orthorhombic InAl3Sb4 (space group No. 25), ε_[100] = -1.6%, uniaxial by r²SCAN => cell volume per atom 30.5 Å^3/atom
tetragonal In4NPSbAs (space group No. 82) by r²SCAN => cell volume per atom 25.2 Å^3/atom